{"formula": "MgAu14Zn", "sg": "P4/mmm", "xc": "DFT (r2SCAN)", "plasma frequency [eV]": 7.34, "rms Fermi velocity [×10⁵ m/s]": 11.2, "resistivity times mean free path [×10⁻¹⁶ Ω m²]": 10.5, "lowest plasma frequency [eV]": 7.19, "highest plasma frequency [eV]": 7.42, "resistivity times mean free path along best axis [×10⁻¹⁶ Ω m²]": 10.4}